First-principles data

| Formula | Space group | Case | Functional | Lowest zone-center optical phonon frequency (negative if imaginary) [cm-1] |
|---|---|---|---|---|
| fluorite calcium difluoride | - | sheared by +3.38% between the [110] and [001] axes | HSE06 | 233.0 |
| tetragonal CaSc2Rh3 | P4/mmm | in the CaSc2Pt3 lattice | HSE06 | 69.49 |
| YTaN2O | Ima2 | - | MACE-MPA-0 (machine-learned potential) | 72.34 |
| TiIrCoAl | F-43m | - | HSE06 | 188.1 |